{"formula": "TiN(111), with a full layer of NH in the places of the next N", "case": "reacted NH2 (turned into NH3 (with H from the slab, with no bond to the surface)), coverage 1.08 per nm²", "xc": "r²SCAN on r²SCAN+rVV10 geometries", "remark": "an idealized termination; other products may be lower", "work function with the adsorbate [eV]": 2.70}
{"formula": "adsorbate-free Cu(111)", "case": "intact adsorbed Sn(OMe)4, coverage 1.14 per nm²", "xc": "r²SCAN on r²SCAN+rVV10 geometries", "remark": "partly dissociated, with a bond stretched by over 18%", "work function with the adsorbate [eV]": 4.22}